{"formula": "TaVMo2B4 (tantalum vanadium molybdenum boride)", "sg": "#38", "xc": "r²SCAN", "elastic stiffness constant C11 [GPa]": 590, "elastic stiffness constant C12 [GPa]": 182, "elastic stiffness constant C13 [GPa]": 167, "elastic stiffness constant C22 [GPa]": 531, "elastic stiffness constant C23 [GPa]": 188, "elastic stiffness constant C33 [GPa]": 578}
{"formula": "Y6Bi3Sb2Te", "sg": "#12", "xc": "r2SCAN+rVV10", "E_F-referenced center of mass of the occupied Sb 5s partial DOS [eV]": -9.68, "Sb 5p electron count per atom (filled states)": 3.9, "E_F-referenced center of mass of the occupied Sb 5p partial DOS [eV]": -2.81, "Te 5s electron count per atom (filled states)": 1.7, "E_F-referenced center of mass of the occupied Te 5s partial DOS [eV]": -12.59, "Te 5p electron count per atom (filled states)": 4.6}
{"formula": "Ba2SrSn2As4", "sg": "C2/m", "xc": "r2SCAN+rVV10", "N_5d(E_F) of Ba in states/(eV·Ba atom)": 0.082, "N_4d(E_F) of Sr in states/(eV·Sr atom)": 0.031, "N_5s(E_F) of Sn in states/(eV·Sn atom)": 0.10, "N_5p(E_F) of Sn in states/(eV·Sn atom)": 0.098, "N_4s(E_F) of As in states/(eV·As atom)": 0.014, "N_4p(E_F) of As in states/(eV·As atom)": 0.10}
{"formula": "Ag6TaF12 (silver tantalum fluoride)", "sg": "#148", "xc": "r²SCAN", "elastic stiffness constant C15 [GPa]": -0.1}
{"formula": "SrMg2F6 (strontium magnesium fluoride)", "sg": "#162", "xc": "HSE06", "calculated smallest valence-to-conduction band separation at the same k-point [eV]": 9.48, "calculated E_gap with SO coupling [eV]": 9.38}
{"formula": "TiNiCuIn", "sg": "F-43m", "xc": "r²SCAN", "intensity reflection coefficient at 450 nm [%]": 42, "intensity reflection coefficient at 550 nm [%]": 45, "intensity reflection coefficient at 633 nm [%]": 42, "intensity reflection coefficient at 650 nm [%]": 43}
{"formula": "Ruddlesden–Popper SrLa2Fe2O7", "sg": "#139", "xc": "r2SCAN+U", "mean Bader charge on strontium atoms [e]": 1.64, "mean Bader charge on lanthanum atoms [e]": 2.11, "mean Bader charge on iron atoms [e]": 1.87, "mean Bader charge on oxygen atoms [e]": -1.37}
{"formula": "CeRh2 intermetallic", "sg": "#227", "xc": "r²SCAN", "elastic stiffness constant C11 [GPa]": 187, "elastic stiffness constant C12 [GPa]": 125, "elastic stiffness constant C44 [GPa]": 70.1}
{"formula": "Ca2Ag4Zn3Ga intermetallic", "sg": "#115", "xc": "r²SCAN", "bulk modulus [GPa]": 65}
{"formula": "W3Rh5 intermetallic", "sg": "#38", "xc": "r²SCAN", "intensity reflection coefficient at 450 nm [%]": 63, "intensity reflection coefficient at 550 nm [%]": 61, "intensity reflection coefficient at 633 nm [%]": 62, "intensity reflection coefficient at 650 nm [%]": 62}
{"formula": "MgZr2Zn6", "sg": "P6/mmm", "xc": "r²SCAN", "intensity reflection coefficient at 450 nm [%]": 53, "intensity reflection coefficient at 550 nm [%]": 53, "intensity reflection coefficient at 633 nm [%]": 55, "intensity reflection coefficient at 650 nm [%]": 56}
{"formula": "Tl2Ni3PdSe6 (thallium nickel palladium selenide)", "sg": "#164", "xc": "HSE06", "calculated band gap [eV]": 0.65}